DFT results

low-cristobalite SiO₂(101) (single-silanol coverage: 4.9 nm⁻²), band of the O-H stretch of weakly hydrogen-bonded OH bonded to Si (the lower in wavenumber of 2 such; 2 modes per cell) at the reacting site after the step O-SiMe3* + AlCl3 → O-AlCl2* + SiMe3Cl (earlier: SiMe3(NMe2) binds at O-H and loses NMe2 as HNMe2), cell covering 1.6 square nanometres by DFT (PBEsol) (remark: not checked against measurements; the product may have lower forms) => IR intensity per cell from the dynamic dipole normal to the surface 110 km/mol